{"formula": "CuSrTe3Y", "sg": "Cmcm", "xc": "the study of doping limits (r²SCAN+rVV10, against HSE06's band edges)", "n-type doping limit below the conduction-band bottom [eV]": 0.444, "p-type doping limit above the valence-band top [eV]": -0.23}
{"formula": "Y3GeN2", "sg": "P63/mmc", "xc": "r2SCAN", "bulk modulus [GPa]": 125}